- TiHgCs2F6 (Fm-3m), at 3 GPa: PBE calculated min. direct gap 1.682 eV
- MoFe3B3 (Cmcm): PBE formation enthalpy -0.30 eV/atom